gaseous In(PH3), name: (phosphine)indium; ωB97X-D3(BJ); In-P distance: 2.843 Å